Computed values

compound	symmetry	method	result
Na5Cu3Ti4O12	C2/m	r²SCANh	electronic permittivity 4.76; lowest optical vibration at Γ 61 cm⁻¹; highest vibration at Γ, with the longitudinal shift 788 cm⁻¹; static birefringence 2.18; lowest polar vibration 114 cm⁻¹
TaTiO3N	P212121	r²SCANh	electronic permittivity 7.15; lowest optical vibration at Γ 94 cm⁻¹; highest vibration at Γ, with the longitudinal shift 864 cm⁻¹
CuSrBSe3	P63/m	hybrid DFT (HSE06)	electronic permittivity 4.67; lowest optical vibration at Γ 14 cm⁻¹; highest vibration at Γ, with the longitudinal shift 768 cm⁻¹
NaAlO2 (sodium metaaluminate)	P21/c	DFT-PBEsol	electronic permittivity 2.67; lowest optical vibration at Γ 82 cm⁻¹; highest vibration at Γ, with the longitudinal shift 915 cm⁻¹; polar coupling factor 1/ε∞ − 1/ε0 0.222
Li2Nb4O11	Cc	hybrid DFT (HSE06)	electronic permittivity 4.56; lowest optical vibration at Γ 61 cm⁻¹; highest vibration at Γ, with the longitudinal shift 948 cm⁻¹
Ti2GaLiO6	Cm	DFT (r2SCAN)	electronic permittivity 4.63; lowest optical vibration at Γ 126 cm⁻¹; highest vibration at Γ, with the longitudinal shift 861 cm⁻¹; lowest polar vibration 126 cm⁻¹; static birefringence 1.90
Rb2ZrAs2	P42/mcm	DFT (r2SCAN)	electronic permittivity 6.27
SiN (silicon mononitride)	Pbca	r²SCANh	electronic permittivity 4.72; lowest optical vibration at Γ 157 cm⁻¹; highest vibration at Γ, with the longitudinal shift 1082 cm⁻¹
Ti2Cu3Na6GeO12	C2/m	HSE06, on the structure from r²SCAN	electronic permittivity 3.86
Hf3Lu4O12	P-1	PBE0	electronic permittivity 3.91; lowest optical vibration at Γ 69 cm⁻¹; highest vibration at Γ, with the longitudinal shift 747 cm⁻¹
ordered Ba0.125Sr0.875TiO3	Pm-3m	r²SCANh	electronic permittivity 5.28; lowest optical vibration at Γ -107 cm⁻¹; highest vibration at Γ, with the longitudinal shift 848 cm⁻¹
ScTaO4 (scandium tantalate)	P21/c	DFT (r2SCAN)	electronic permittivity 4.85; lowest optical vibration at Γ 74 cm⁻¹; highest vibration at Γ, with the longitudinal shift 865 cm⁻¹; mean frequency of the polar vibrations 99 cm⁻¹; least principal static permittivity 32.3